N occupying the oxygen site in amorphous 2:1:3 In-Ga-Zn oxide, at an O site originally bonded to Ga at 1.86 Å, Zn at 1.95 Å, Ga at 1.95 Å
functional: HISS
remark: a learned potential made the glass; not checked against measurements, and a related check on crystals missed; a single hole may be bound too weakly; one site in one model
effective correlation energy U: -0.48 eV

NbSi<sub>2</sub> [P6<sub>2</sub>22], Nb self-interstitial
functional: r2SCAN + transition-state theory with r2SCAN vibrations
remark: this method missed its lab check on diffusion in compounds; a lower path may exist
log10 of the defect's own diffusion coefficient in cm²/s at 300 °C (in the basal plane): -12.8

clean Ru(0001) surface versus an a-SiO<sub>2</sub> surface with 4.1 OH groups per nm², initial uptake of tricarbonyl(trimethylenemethane)ruthenium after the inhibitor butanal (100 Pa; a layer with a one-molecule gap in each cell wherever it stays), precursor pressure at the surface 10 Pa
functional: transition-state theory on rev-vdW-DF2//r2SCAN+rVV10 (no better than guessing on published processes)
remark: this method missed its lab check on sticking probabilities; first steps on ideal surfaces, not a film's selectivity; one patch of a glass that a learned potential made; the reference surface relaxed to a lower form; the slab has a lower form; this approach missed its lab check on selectivity; uptake on Ru(0001) is rough
log10 of the uptake rate on Ru(0001) over that on SiO2 (150 °C): 4.4

amorphous In-Ga-Zn-O (In:Ga:Zn = 1:3:6), Zn atom (bonded to 4 O; 3.54 Å from the defect) at an O vacancy (charge 0; the missing O was bonded to 1 Ga and 3 Zn; nearest metals Zn at 1.5 Å, Zn at 1.6 Å, Zn at 1.9 Å, Ga at 2.6 Å and Zn at 3.1 Å)
functional: r2SCAN meta-GGA
remark: such values missed their lab check; a learned potential made the glass; includes a lasting rearrangement of the glass
quadrupole coupling C_Q of ⁶⁷Zn: 15.5 MHz
field-gradient asymmetry η: 0.67

adsorbed CNH on ε-TaN(10-11) (N termination)
functional: rev-vdW-DF2
remark: this method missed its lab check
formation energy (against CH4(g), NH3(g) and H2(g)): 0.58 eV

wurtzite AlN with 4.17% Ti on the cation sublattice and 4.17% C on the anion sublattice, σ = 0, monodomain, single SQS configuration, Al<sub>46</sub>Ti<sub>2</sub>C<sub>2</sub>N<sub>46</sub>
functional: r2SCAN+rVV10
remark: not checked against measurements
piezoelectric constant e33: 1.56 C/m²
piezoelectric constant e31: -0.58 C/m²
piezoelectric constant e15: -0.27 C/m²
piezoelectric constant e31,f of a clamped film: -1.05 C/m²

Si(111), with one H on each top Si atom, band of the C-H stretch of CH2 bonded to C and N (the higher in wavenumber of 2 such; 3 modes per cell) at the reacting site after the step Si-H* + Hf(NEtMe)4 → Si-Hf(NEtMe)3* + HNEtMe, 1.2 nm² cell
functional: r2SCAN+rVV10
remark: the product may have lower forms
harmonic wavenumber (intensity-weighted mean): 3044 cm-1
anharmonic wavenumber (Morse estimate): 2909 cm-1
harmonic wavenumber with D in place of H: 2249 cm-1

Si<sub>3</sub>N<sub>4</sub> on the polar planes of GaN, mean line of the regular N atoms inside the amorphous Si3N4 in a stack
functional: HSE06 ΔSCF
remark: one small model of the interface; includes this model's interface dipole
core-level N 1s binding-energy shift (relative to the mean line inside the GaN): 0.13 eV

CH<sub>3</sub>N(CH<sub>2</sub>)CH<sub>2</sub> on Pt(111)
functional: rev-vdW-DF2
net Bader charge on the adsorbate: 0.13 e
work function change on adsorption (one adsorbate per 1.29 nm²): -1.07 eV
highest harmonic wavenumber of the adsorbate: 3051 cm-1

SiBCN glass (H atomic fraction 8%, model stoichiometry Si<sub>28</sub>B<sub>24</sub>N<sub>54</sub>C<sub>8</sub>H<sub>10</sub>), one Ar atom, guest stationary in the most stable position of one cell, its centre 3.04 Å from the nearest atom of the empty glass, nearest guest–host pair Ar–H at 3.03 Å
functional: r2SCAN+rVV10
remark: the glass is a bond-switching model
harmonic wavenumber of the guest with the glass held still (highest mode): 80 cm-1
harmonic wavenumber of the guest with the glass held still (2nd highest mode): 30 cm-1

CsCl-type RuSi(110) slab with one Br-for-Ru substitution 4.2 Å below its Ru/Si-terminated surface
functional: rev-vdW-DF2
remark: this method missed its lab check on pure metals
substitution energy (Br taken from gaseous HBr minus ½ H2, Ru returned to solid Ru): 6.49 eV

gaseous RuI2(CO)⁻, doublet, anion of: carbonyldiiodoruthenium
functional: ωB97X-D3(BJ)
zero-point energy: 0.259 eV
lowest harmonic wavenumber: 49 cm-1
highest harmonic wavenumber: 2004 cm-1

gas-phase reaction between HfCl<sub>4</sub> and SiCl<sub>3</sub> yielding HfCl<sub>3</sub> and SiCl<sub>4</sub> by abstraction
functional: ωB97X-D3(BJ)
Hf-Cl distance (reacting bond in the first reactant): 2.31 Å
Hf-Cl Mayer bond order (reacting bond in the first reactant): 1.17
Hirshfeld charge on the Hf in the first reactant: 0.66 e

one N atom filling a monovacancy 2.2 Å beneath the Ir(111) surface, N shifts off the site during geometry optimization
functional: rev-vdW-DF2
height of N above the clean surface's top atoms: -1.03 Å
displacement of N from the lattice site: 1.15 Å
distance from N to the nearest Ir: 1.96 Å
Bader charge of N: -0.66 e
largest displacement of a host atom: 0.08 Å

CH on Mo(111), periodic surface cell of 1.2 square nanometres
functional: rev-vdW-DF2
work function (0.8 per nm²): 4.19 eV
mean Bader charge per adsorbate (0.8 per nm²): -1.03 e
work function (3.3 per nm²): 3.97 eV
mean Bader charge per adsorbate (3.3 per nm²): -1.06 e
work function (5.8 per nm²): 3.78 eV
mean Bader charge per adsorbate (5.8 per nm²): -1.06 e

cubic Sc<sub>2</sub>O<sub>3</sub>, Mo-on-Sc substitution, Wyckoff site 8a, coordination number 6 with O ligands, mean distance 2.12 Å, each chemical potential equal to the energy per atom of the pure element
functional: rev-vdW-DF2 with HSE06 band edges
remark: not checked against measurements
formation energy with Fermi level in mid gap: 5.35 eV
most stable charge with Fermi level in mid gap: 1 e